First-principles data

Ru(0001), with a quarter layer of O in hcp hollows (2×2), surface Ru atom (bonded to H, O and 9 Ru; 1.1 Å below the adsorbate-free surface's top heavy atom) beside the adsorbed product of the step NH3 → NH2* + H* (NH3 dissociates at a bond to H), coverage 0.99 per nm² | RPBE ΔSCF on r2SCAN+rVV10 geometries (remark: the product may have lower forms) | EB(Ru 3d5/2) (EF = 0, calibrated to one experimental line): 280.06 eV | Ru 3d5/2 binding energy shift relative to the substrate peak: 0.07 eV
bare RuAl(110), surface Ru atom (bonded to 6 Al and 4 Ru, and to C and O of the adsorbate; 0.1 Å above the adsorbate-free surface's top heavy atom; one of 3 alike) beside intact adsorbed Mo(CO)6, coverage 1.00 per nm² | RPBE ΔSCF on r2SCAN+rVV10 geometries (remark: its lab check passed, but had no case like this; its calibration, in a metal, may not carry over; at best metastable, as a reacted form is lower) | EB(Ru 3d5/2) (EF = 0, calibrated to one experimental line): 278.97 eV